{"compound": "amorphous Si0.71B0.29:H (38 at.% H, density 1.761 g/cm³)", "method": "r2SCAN with HSE06's shift", "remark": "a learned potential made the glass; this method failed a lab check: refractive index", "n at 633 nm": 3.056}
{"compound": "amorphous Zn50Si28Ga22 oxide", "method": "r2SCAN with HSE06's shift", "remark": "a learned potential made the glass", "n at 633 nm": 1.774}
{"compound": "amorphous In56Mg21Sn16Zn7 oxide", "method": "r2SCAN with HSE06's shift", "remark": "a learned potential made the glass", "n at 633 nm": 2.062}
{"compound": "amorphous tin zinc oxide (Sn0.61Zn0.39O1.61)", "method": "r2SCAN with HSE06's shift", "remark": "a learned potential made the glass", "n at 633 nm": 2.083}
{"compound": "amorphous Si54La21P14Ca11 oxide", "method": "r2SCAN with HSE06's shift", "remark": "a learned potential made the glass", "n at 633 nm": 1.641}
{"compound": "amorphous Sn56Al16Zn16Hf12 oxide", "method": "r2SCAN with HSE06's shift", "remark": "a learned potential made the glass", "n at 633 nm": 1.995}
{"compound": "amorphous CH (density 2.050 g/cm³)", "method": "r2SCAN with HSE06's shift", "remark": "a learned potential made the glass; this method failed a lab check: refractive index", "n at 633 nm": 2.267}
{"compound": "amorphous Ga-doped In2O3 (23 cation % Ga)", "method": "r2SCAN with HSE06's shift", "remark": "a learned potential made the glass", "n at 633 nm": 2.109}
{"compound": "amorphous In75Hf20Ga5 oxide", "method": "r2SCAN with HSE06's shift", "remark": "a learned potential made the glass", "n at 633 nm": 2.093}
{"compound": "amorphous SnInSiHfOx (Sn:In:Si:Hf = 56:27:12:5)", "method": "r2SCAN with HSE06's shift", "remark": "a learned potential made the glass", "n at 633 nm": 2.019}
{"compound": "amorphous SnGeZnOx (Sn:Ge:Zn = 50:28:22)", "method": "r2SCAN with HSE06's shift", "remark": "a learned potential made the glass", "n at 633 nm": 1.975}
{"compound": "amorphous ZnGaMgInOx (Zn:Ga:Mg:In = 51:19:17:13)", "method": "r2SCAN with HSE06's shift", "remark": "a learned potential made the glass", "n at 633 nm": 1.971}
{"compound": "amorphous InGeOx (In:Ge = 94:6)", "method": "r2SCAN with HSE06's shift", "remark": "a learned potential made the glass", "n at 633 nm": 2.150}
{"compound": "amorphous In50Zn35Sn10Zr5 oxide", "method": "r2SCAN with HSE06's shift", "remark": "a learned potential made the glass", "n at 633 nm": 2.122}
{"compound": "amorphous InSnMgOx (In:Sn:Mg = 65:27:8)", "method": "r2SCAN with HSE06's shift", "remark": "a learned potential made the glass", "n at 633 nm": 2.073}
{"compound": "amorphous InGaZnGeOx (In:Ga:Zn:Ge = 61:17:14:8)", "method": "r2SCAN with HSE06's shift", "remark": "a learned potential made the glass", "n at 633 nm": 2.057}
{"compound": "amorphous Sn41Ga27In18Al14 oxide", "method": "r2SCAN with HSE06's shift", "remark": "a learned potential made the glass", "n at 633 nm": 1.990}
{"compound": "amorphous Si-Al-La-O-N (cation ratio Si:Al:La = 55:32:13, N/(N+O) = 0.28)", "method": "r2SCAN with HSE06's shift", "remark": "a learned potential made the glass", "n at 633 nm": 1.787}
{"compound": "amorphous ZnGaSnOx (Zn:Ga:Sn = 49:38:13)", "method": "r2SCAN with HSE06's shift", "remark": "a learned potential made the glass", "n at 633 nm": 1.982}
{"compound": "amorphous In66Sn34 oxide", "method": "r2SCAN with HSE06's shift", "remark": "a learned potential made the glass", "n at 633 nm": 2.111}
{"compound": "amorphous indium gallium zinc oxide (In0.52Ga0.4Zn0.08O1.46)", "method": "r2SCAN with HSE06's shift", "remark": "a learned potential made the glass", "n at 633 nm": 2.043}
{"compound": "amorphous B0.342C0.658:H (27 at.% H, density 2.213 g/cm³)", "method": "r2SCAN with HSE06's shift", "remark": "a learned potential made the glass; this method failed a lab check: refractive index", "n at 633 nm": 2.816}
{"compound": "amorphous tin germanium oxide (Sn0.78Ge0.22O2)", "method": "r2SCAN with HSE06's shift", "remark": "a learned potential made the glass", "n at 633 nm": 2.030}
{"compound": "amorphous SnInZnSiOx (Sn:In:Zn:Si = 38:26:22:14)", "method": "r2SCAN with HSE06's shift", "remark": "a learned potential made the glass", "n at 633 nm": 1.980}